Calculated properties

[DFT-HSE06] rhombohedral AlInAsSb in R3m, (11-20) surface, 6.6 Å film: electron affinity = 4.4 eV
[DFT-PBEsol] Cu3Au-type Pt3Ti, (111) surface, 13.5 Å film: mean distance to the nearest neighbour = 2.655 Å, distance between the film's outermost nuclei = 11.26 Å, shortest distance between two atoms = 2.580 Å
[PBE0@PBE] cubic CdCaY4Se8 in F-43m: calculated band gap = 2.9 eV
[HSE06@PBE] tetragonal GeSi2N4 in I-42d, substitutional carbon impurity at the nitrogen site, 1 in 16 (remark: doubtful): calculated widest gap near the Fermi level = 2.255 eV
[revPBE] L10 FeNi, (101) surface, 8.2 Å film: work function = 4.7 eV
[DFT-PBEsol] rock-salt KCl in Fm-3m, (001) surface, 9.4 Å film: electron affinity = 1.2 eV; vs measured: KCl (Fm-3m): electron affinity = 0.4 eV
[DFT-PBE] monoclinic Ni2Fe3 in C2/m: lattice constant a = 8.314 Å, lattice constant b = 2.505 Å, lattice constant c = 6.216 Å, density = 8.265 g/cm³, mean distance to the nearest neighbour = 2.484 Å, β of the conventional cell = 117.8 °
[DFT-r2SCAN] In2Ga2Al2Sb5As in Pm: volume = 30 Å³/atom